DFT results

## [Sn(NH3)4]2+ in water, distorted seesaw, singlet
ωB97M-V/SMD//B3LYP-D4 with no outer waters results
ε_HOMO: -9.264 eV
lowest virtual orbital energy ε_L (possibly a diffuse state): 0.669 eV
implicit-solvent free energy of solvation: -862.9 kJ mol⁻¹
dipole moment (origin at the center of mass): 8.30 D

## aluminum-doped tetragonal Hf0.5Zr0.5O2 (P42/nmc), 6.25% of cation sites, with O vacancies on 1.56% (compensating) plus 1.56% (uncompensated) of O sites, σ = 0, single SQS configuration, Hf15Zr15Al2O62
r²SCAN results
remark: not checked against measurements; the tetragonal cell has distorted in this method
calculated band gap E_g (counting any defect levels): 1.5 eV

## gaseous F3NO, name: trifluoramine oxide
ωB97M-V//ωB97X-D3(BJ) results
energy change on geometry relaxation after vertical ionization of the neutral (cation breaks into loosely associated fragments): -1.61 eV

## Ru(0001) slab with an ordered (2×2) overlayer of O adatoms in threefold hcp positions (¼ monolayer), F atom (bonded to Ru of the surface; one of 2 alike) of reacted F2 (split into 2 × F (on Ru)), surface coverage 0.99 nm⁻²
PBEsol ΔSCF on r²SCAN+rVV10 geometries results
remark: not checked against measurements; other products may be lower
ΔE_B(F 1s) vs. F bonded to F in F2(g), Φ of the adsorbate-free surface added: -9.39 eV

## tungstenite (WS2) (P63/mmc), tantalum at an interstitial site
r²SCAN+rVV10 results
remark: the spin is unsure; a lower state may be missing
number of unpaired electrons in the +2 charge state: 3
number of unpaired electrons in the -1 charge state: 4
Ta local moment for q = +2 (PAW sphere): 1.68 μ_B
Ta local moment for q = -1 (PAW sphere): 1.36 μ_B

## Si substituting for Al at the coincidence interface of RuAl(110) with Ta-terminated WC-type TaN(0001), most favorable segregation site, 1 solute per 1.51 nm², supercell with 6:10 surface cells, rotation angle 24.7°, in-plane strains in TaN of 1.6% and -0.5%
r²SCAN results
remark: an idealized interface, with no sites tried inside the TaN
closest Si-Ru separation at the solute atom: 2.32 angstrom
closest Si-Ta separation at the solute atom: 2.59 angstrom
closest Si-Al separation at the solute atom: 2.81 angstrom
Bader partial charge of the Si impurity atom: 0.42 e
Voronoi cell volume of the Si solute: 13.0 Å³

## Ag (Fm-3m), jump of one solute Pd atom into a neighboring Ag vacancy, 2.9 Å jump with fractional vector 0, 0.5, 0.5
r²SCAN + a wind-force scattering model results
remark: this method missed its lab check
electron-wind coefficient K = Z*_wind ρ for current along the jump (negative for a push along the electron flow): -100 micro-ohm cm

## amorphous In-Ga oxide (In:Ga = 1:1), O atom (bonded to 2 In and 1 Ga at 1.88 to 2.19 Å), defect-free, quenched sample 2
LAK on r²SCAN geometries results
remark: such values missed their lab check; a learned potential made the glass
oxygen-17 quadrupolar coupling C_Q: 5.20 MHz

## the reaction CH3C(CH2)CCH* → CH2C(CH2)CCH* + H* on Ru/Si-terminated CsCl-type RuSi(110)
harmonic transition-state theory on RPBE//rev-vdW-DF2 results
log10(k_f/s⁻¹) at 200 °C: 0.8
log10(k_f/s⁻¹) at 300 °C: 2.9
log10(k_f/s⁻¹) at 400 °C: 4.5
log10(k_rev/s⁻¹) at 300 °C, per site at unit coverages: 9.6
log10 of the reactive sticking coefficient at 300 °C: -9.0

## atomic fluorine adsorbed on iridium (211) with boron preadsorbed at 16.4 atoms/nm², supercell area of 1.09 nm²
RPBE//rev-vdW-DF2 results
remark: the same calculation in rev-vdW-DF2 missed its lab check on clean surfaces
adsorption energy E_ads (negative = bound): -5.04 eV
adsorption energy difference from the bare surface (positive if weaker): -1.25 eV

## bare (010) surface of NiSi (space group Pnma, b < a and b < c), surface Si atom (bonded to 4 Ni and Si, and to Cl and Mo of the adsorbate; 0.2 Å above the adsorbate-free surface's top heavy atom) beside intact adsorbed MoOCl4, surface coverage 0.89 nm⁻²
RPBE ΔSCF on r²SCAN+rVV10 geometries results
remark: its lab check passed, but had no case like this; the thin slab distorts; the surface is metastable, as it has a lower form; at best metastable, as a reacted form is lower
Si 2p3/2 binding energy (referenced to the Fermi level, calibrated to one measured line): 99.86 eV
binding energy offset of the silicon 2p3/2 photoemission peak from the substrate's own peak: 0.18 eV

## organosilica glass (SiCOH) with Si:CH3 = 3:2 (model composition Si27C18O45H54), reaction Si-CH3 + NH3 → Si-NH2 + CH4 of one molecule with one Si-CH3 bond, single site chosen for a low-energy transition state: bond length 1.83 Å, Si under attack with 3 O and 1 C neighbors, departing C with 3 H and 1 Si neighbors and angles to the bond of 110°, 110° and 113°
rev-vdW-DF2 on r²SCAN+rVV10 geometries results
remark: barely checked against measurements; the glass is a bond-switching model; probably about 0.2 eV too low, to judge by coupled cluster on molecules
saddle-point energy (isolated molecule + pristine glass taken as zero): 1.77 eV
E_a (from the molecule's lowest state next to the bond): 1.37 eV